Si$_3$Ge$_2$Sn (space group I$\bar{4}$m2, No. 119), uniaxial strain ε = -1.2% along [001] by HSE => calculated minimum vertical band gap 0.751 eV, E$_{strain}$ 1.116 meV/atom, longitudinal stress in uniaxial tension (+) or compression (−) -1.262 GPa
Te$_2$Se (space group R3m, No. 160) by MN15 => calculated minimum vertical band gap 1.930 eV
SnHfO4 (space group Pmmm), on the lattice of SnGeO4 by HISS => calculated minimum vertical band gap 6.572 eV
Au$_2$BrI (space group P4$_2$cm, No. 101) by LC-ωPBE => calculated minimum vertical band gap 7.072 eV
Pb4S3Se (space group P4/mmm) by r2SCANh => calculated minimum vertical band gap 0.945 eV
B$_3$As$_2$Sb (space group I$\bar{4}$m2, No. 119), (001)-plane biaxial strain: +2%, cell clamped out of plane by GGA-PBEsol => calculated minimum vertical band gap 0.736 eV
SnNb2O6 (space group C2/c), -2.4% uniaxial strain along [100] by HSE => calculated minimum vertical band gap 2.599 eV
MgCdO2 (space group C2/c) by HSE => calculated minimum vertical band gap 2.594 eV
H (space group P6$_3$/mmc, No. 194), under an applied pressure of 1 GPa by sX-LDA => calculated minimum vertical band gap 8.473 eV; vs experimental value: H2 (solid, P63/mmc) at ambient pressure: band gap 15.0 eV (solid molecular hydrogen)
Sn$_4$GeSe$_5$ (space group I4, No. 79) by DD-RSH-CAM => calculated minimum vertical band gap 0.542 eV
rhombohedral LaGaO$_3$ (space group R$\bar{3}$c, No. 167), biaxially strained by +1.2% in the (0001) plane by HSE12s => calculated minimum vertical band gap 5.691 eV; vs experimental value: unstrained LaGaO3 (orthorhombic perovskite, Pnma): band gap 4.4 eV
YSF (space group Pnma, No. 62), biaxially strained by -2% in the (001) plane by HSE => calculated minimum vertical band gap 4.556 eV
NaCd$_2$AlS$_4$ (space group I$\bar{4}$2m, No. 121), at the lattice parameters of NaMg$_2$AlS$_4$ by GGA-PBEsol => calculated minimum vertical band gap 2.081 eV
InAl2P3 (space group Imm2), +2.4% biaxial strain in the (001) plane, other dimensions held by GGA-PBEsol => calculated minimum vertical band gap 1.631 eV
SrO$_2$ (space group Cmcm, No. 63), uniaxial strain ε = -3% along [100] by HSE => calculated minimum vertical band gap 4.820 eV
Be$_4$Te$_3$Se (space group Amm2, No. 38) by HSE => calculated minimum vertical band gap 2.751 eV